Crystal, Space group, Case, Method, Remark, Theoretical band gap [eV], observed
ordered Ga0.5Al0.5N, P3m1, "P3m1 ordering, 33% unlike pairs", HSE06@PBE, -, 3.84, -
hafnium aluminum carbide Hf3AlC, Pm-3m, in the unit cell of Ti3AlC, LDA, -, 0.00, -
CsPbI2Br, Pmmm, relaxed from Pmmm, PBE0@PBE, -, 3.52, -
lead hafnium titanium oxide Pb2HfTiO6, R3m, "biaxial ε∥ = +0.5%, (11-20) plane", GLLB-SC, -, 4.28, -
Ti4GeSi, P-6m2, -, HSE06, "doubtful: the step to a band edge, which was taken from another method's bands, may not hold here", 0.00, -
corundum-type indium oxide, R-3c, -, HSE06@PBE, -, 2.68, "band gap 3.0 eV (corundum type, approximate)"
SbB2N3, C2/m, -, rev-vdW-DF2, -, 0.65, -
SnBiSbTe4, -, "two-dimensional (2D) nanosheet, in-plane strain: +3%, biaxial", PW91, -, 0.46, -